Simulation summary

According to PBEsol, Mn substituting for Ni (site 1 of 4) in Fe4Pt3Ni7 in P4/mmm (7.14% Mn) has a density of states within about 0.4 eV of the Fermi level of 1.080 states/eV per atom, a spin polarisation near the Fermi level of -35.57 %, a net spin moment of the cell of 34.53 μB and a largest spin moment on one atom of 3.216 μB. At the PBEsol level, Sc incorporated on the Zr sublattice (Sc_Zr) (next to 2 Ni and 10 Si) in orthorhombic Zr2NiSi3 in Fmmm (site fraction 1/8) shows a density of states within about 0.4 eV of the Fermi level of 0.318 states/eV per atom. According to r2SCAN+SOC, Bi substituting for Nb in Nb4O5 in P42/nmc (1 in 16) has a density of states within about 0.4 eV of the Fermi level of 0.309 states/eV per atom. At the r2SCAN level, As incorporated on the Ni sublattice (As_Ni) in L10 NiPt (x_As = 25%) shows a density of states within about 0.4 eV of the Fermi level of 0.838 states/eV per atom, a spin polarisation near the Fermi level of -51.98 %, a net spin moment of the cell of 3.588 μB and a largest spin moment on one atom of 0.934 μB. According to LDA, Cd incorporated on the Ag sublattice (Cd_Ag) (site 1 of 2) in tetragonal Ag3Sn in I4/mmm (site fraction 1/24) has a density of states within about 0.4 eV of the Fermi level of 0.319 states/eV per atom. According to HSE06, a neutral missing Cu atom (v_Cu) (next to 2 In and 6 Sn) in trigonal AuCuInSn3 in P3m1 (36-atom supercell) has a density of states within about 0.4 eV of the Fermi level of 0.364 states/eV per atom. According to HSE06, Au incorporated on the Cu sublattice (Au_Cu) in cubic HfCu4Al in F-43m (site fraction 1/16) has a density of states within about 0.4 eV of the Fermi level of 0.366 states/eV per atom. At the LDA level, a neutral Al antisite on the Sb site (Al_Sb) (next to 1 Al and 3 In) in trigonal InAl5P4Sb2 in P3m1 (48-atom supercell) shows a density of states within about 0.4 eV of the Fermi level of 0.081 states/eV per atom. At the r2SCAN+SOC level, a neutral missing Mg atom (v_Mg) in hexagonal Mg3Ir2PtIn3 in P-62m (27-atom supercell) shows a density of states within about 0.4 eV of the Fermi level of 0.435 states/eV per atom. At the PBEsol level, a neutral missing Bi atom (v_Bi) (next to 2 Bi, 1 Sb and 3 Sn) in triclinic Sn3SbBi3 in P-1 (28-atom supercell) shows a density of states within about 0.4 eV of the Fermi level of 0.568 states/eV per atom. According to r2SCAN, Pd incorporated on the Ta sublattice (Pd_Ta) in tetragonal ditantalum silicide (Ta2Si) in I4/mcm (site fraction 1/16) has a density of states within about 0.4 eV of the Fermi level of 0.520 states/eV per atom. According to r2SCAN, S incorporated on the P sublattice (S_P) in B1 scandium phosphide (site fraction 1/27) has a density of states within about 0.4 eV of the Fermi level of 0.116 states/eV per atom. At the PBEsol level, a neutral missing Pd atom (v_Pd) in monoclinic Pt5PdAg2 in C2/m (32-atom supercell) shows a density of states within about 0.4 eV of the Fermi level of 1.076 states/eV per atom. According to r2SCAN, a neutral O vacancy in Y3O in P6322 (24-atom cell) has a density of states within about 0.4 eV of the Fermi level of 1.134 states/eV per atom. According to r2SCAN+SOC, a neutral Pd antisite on the Ti site (Pd_Ti) in orthorhombic TiRhPdCu in Pmmm (32-atom supercell) has a density of states within about 0.4 eV of the Fermi level of 0.372 states/eV per atom. At the HISS level, tetragonal Mg6InAl in P4/mmm shows a density of states within about 0.4 eV of the Fermi level of 0.354 states/eV per atom. At the PBEsol level, Sb substituting for Si (site 3 of 3) in Ca4Au5Si3 in Cm (1 in 9) shows a density of states within about 0.4 eV of the Fermi level of 0.343 states/eV per atom. At the HSE06 level, Sb incorporated on the Al sublattice (Sb_Al) in vanadium aluminum carbide MAX phase (site fraction 1/8) shows a density of states within about 0.4 eV of the Fermi level of 0.418 states/eV per atom. According to optB88-vdW, In incorporated on the Mg sublattice (In_Mg) in half-Heusler MgNiSb (site fraction 1/8) has a density of states within about 0.4 eV of the Fermi level of 0.459 states/eV per atom. At the PBEsol level, Y3NbFe8 in Cm shows a density of states within about 0.4 eV of the Fermi level of 0.916 states/eV per atom, a spin polarisation near the Fermi level of -10.91 % and a largest spin moment on one atom of 1.866 μB. According to r2SCAN+D3(BJ), a neutral Mg interstitial in Mg14InBi in P4/mmm (32-atom cell) has a density of states within about 0.4 eV of the Fermi level of 0.384 states/eV per atom. At the HSE03 level, a neutral Zn antisite on the Cu site (Zn_Cu) (14-fold site) in orthorhombic Cu3ZnAl2 in Imma (24-atom supercell) shows a density of states within about 0.4 eV of the Fermi level of 0.170 states/eV per atom. According to LDA, Zn incorporated on the Al sublattice (Zn_Al) (site 6 of 10) in trigonal Ag3Al5 in P3m1 (x_Zn = 10%) has a density of states within about 0.4 eV of the Fermi level of 0.352 states/eV per atom. According to HSE06, trigonal HfNb2Ir9 in P-3m1 has a density of states within about 0.4 eV of the Fermi level of 0.282 states/eV per atom, a shear modulus (Hill average) of 225.4 GPa, a Young's modulus (Hill average) of 554.1 GPa, an energy of mixing from NbIr3 and HfIr3 in the Pm-3m structure of -20.45 meV/atom, a Poisson's ratio (Hill average) of 0.229 and a longitudinal speed of sound in a polycrystal of 5.721 km/s. At the r2SCAN+SOC level, a neutral missing Ba atom (v_Ba) (15-fold site) in tetragonal Ba3Ga2 in P4/mbm (40-atom supercell) shows a density of states within about 0.4 eV of the Fermi level of 1.105 states/eV per atom. At the PBEsol level, a neutral missing Ag atom (v_Ag) (site 1 of 2) in tetragonal Ag4Zn3 in I4/mmm (35-atom supercell) (remark: doubtful) shows a density of states within about 0.4 eV of the Fermi level of 0.282 states/eV per atom. At the HSE06 level, Sn incorporated on the As sublattice (Sn_As) in monoclinic Sc4SiAsS2 in P2/m (site fraction 1/4) (remark: doubtful: the average over energy may be far from the value at the Fermi level itself, and can even change the other way) shows a density of states within about 0.4 eV of the Fermi level of 0.200 states/eV per atom. According to TPSS, Sr2CaTaO6 in C2/m has a density of states within about 0.4 eV of the Fermi level of 0.956 states/eV per atom. According to LDA, W incorporated on the Pt sublattice (W_Pt) in L12 Fe3Pt in Pm-3m (site fraction 1/8) has a density of states within about 0.4 eV of the Fermi level of 1.583 states/eV per atom, a spin polarisation near the Fermi level of 6.55 %, a net spin moment of the cell of 48.32 μB and a largest spin moment on one atom of 2.075 μB. At the PBEsol level, monoclinic MnFeCo3Pd3 in C2/m shows a density of states within about 0.4 eV of the Fermi level of 1.045 states/eV per atom, a spin polarisation near the Fermi level of -40.66 % and a largest spin moment on one atom of 3.345 μB. At the r2SCAN level, TaVFe4 in F-43m shows a density of states within about 0.4 eV of the Fermi level of 0.743 states/eV per atom, a spin polarisation near the Fermi level of 43.23 % and a largest spin moment on one atom of 2.415 μB. At the r2SCAN level, a neutral missing Al atom (v_Al) (site 4 of 5) in rhombohedral Pt2Cu4Al9 in R3 (30-atom supercell) shows a density of states within about 0.4 eV of the Fermi level of 0.195 states/eV per atom.